crystal & space group & case & functional & remark & result \\
\hline
W$_{7}$Mo intermetallic & C2/m, #12 & under uniaxial strain of -1.6% in the [010] direction & SevenNet-l3i5 (machine-learned potential) & - & strain energy per atom 3.095 meV per atom; uniaxial tensile stress (negative in compression) -3.816 GPa \\
cubic lanthanum aluminum oxide & Pm-3m, #221 & +2% biaxial (111) strain at constant perpendicular cell length & DFT-PBEsol & - & strain energy per atom 13.26 meV per atom; avg. in-plane stress (+ = tension) 9.427 GPa \\
Ba$_{2}$YNbO$_{6}$ (barium yttrium niobate) & Fm-3m, #225 & +5.4% [110]/[001] shear strain & DFT-r2SCAN & - & strain energy per atom 7.936 meV per atom; tangential stress 3.850 GPa \\
GaAlP2 & P-4m2 & -1.5% uniaxial strain along [100] & PBE+D3(BJ) & - & strain energy per atom 1.894 meV per atom; uniaxial tensile stress (negative in compression) -2.015 GPa \\
PbTiO$_{3}$ (lead titanium oxide) & P4mm, #99 & biaxially strained by +1.2% in the (001) plane & DFT-PBEsol & - & strain energy per atom 1.835 meV per atom; avg. in-plane stress (+ = tension) 1.994 GPa \\
GeSe$_{8}$SiSn$_{2}$ & - & isolated sheet, +2.4% in-plane biaxial strain & PET-OMat-S (machine-learned potential) & - & strain energy per atom 11.03 meV per atom; avg. in-plane σ$_{2D}$ (tension > 0) 1.741 N/m \\
Al$_{2}$BiP & R-3m, #166 & biaxially strained by +1.2% in the (0001) plane & DFT-PBE & doubtful: it includes the strain energy of another functional's geometry & strain energy per atom -1.086 meV per atom \\
NiSi (nickel monosilicide) & Pmmn, #59 & under uniaxial strain of -2.25% in the [100] direction & PET-OMat-S (machine-learned potential) & - & strain energy per atom 1.574 meV per atom; uniaxial tensile stress (negative in compression) -1.322 GPa \\
Ga$_{3}$P$_{2}$Sb & I-4m2, #119 & biaxially strained by -1.5% in the (110) plane & PET-MAD-S 1.6+D3(BJ) (machine-learned potential) & - & strain energy per atom 3.721 meV per atom; avg. in-plane stress (+ = tension) -1.777 GPa \\
CCrNTi & Cm, #8 & biaxially strained by +3.6% in the (001) plane & DFT-PBEsol & doubtful & strain energy per atom 40.69 meV per atom \\
As$_{2}$Ga$_{5}$P$_{2}$Sb & I-4m2, #119 & biaxially strained by +1.2% in the (001) plane & GFN1-xTB (tight binding) & - & strain energy per atom 1.884 meV per atom; avg. in-plane stress (+ = tension) 1.013 GPa \\
In3AlPAs3 & R3m & +1.5% biaxial strain in the (0001) plane & PET-OMat-S+D3(BJ) (machine-learned potential) & - & strain energy per atom 4.352 meV per atom; avg. in-plane stress (+ = tension) 1.768 GPa \\